At the ωB97X-D3(BJ) level, gaseous C2F5CH2OH⁻ (doublet, in loosely held pieces, anion of: 2,2,3,3,3-pentafluoro-1-propanol) shows a shortest C–O distance of 1.379 Å, a shortest O–H distance of 1.179 Å, a shortest C–H distance of 1.107 Å, a shortest C-C distance of 1.497 Å and a shortest C–F distance of 1.339 Å.
At the ωB97X-D3(BJ) level, gaseous O2CH⁺ (singlet, rearranged, cation of: the neutral radical of the formato ligand) shows a shortest C–O distance of 1.121 Å and a C–H distance of 1.913 Å.